Calculations on a nanosheet of In4TeSeS2 (in-plane uniaxial ε = -1%, ⊥ shortest lattice translation) with DFT (PBEsol) yield an effective mass of electrons of 0.21 mₑ. With DFT (PBE), we obtain for Ga2PI (R3m) an effective mass of electrons of 0.31 mₑ. Calculations on indium gallium oxide (In3GaO6) (R3) (-2.4% biaxial strain in (0001), no Poisson relaxation) with DFT (PBE) yield an effective mass of electrons of 0.18 mₑ. With DFT (PBEsol), we obtain for tantalum oxide (Ta2O5) (Cmmm) (ε = +4.5% along [100], all other strain components zero) (remark: doubtful) an effective mass of electrons of 0.40 mₑ. With DFT (PBE), we obtain for cadmium zinc tin oxide (CdZnSn2O6) (R3) (+1% biaxial strain in (0001), no Poisson relaxation) an effective mass of electrons of 0.15 mₑ. With r2SCAN+rVV10, we obtain for TeCrO6 (Pm) an effective mass of electrons of 0.98 mₑ. With DFT (PBE), we obtain for rubidium silver tantalum sulfide (Rb2AgTaS4) (Fddd) (remark: doubtful) an effective mass of electrons of 1.97 mₑ. Calculations on Cs2PdI6 (I4/mmm) (-0.5% biaxial strain in the (001) plane) with r2SCAN meta-GGA yield an effective mass of electrons of 0.14 mₑ.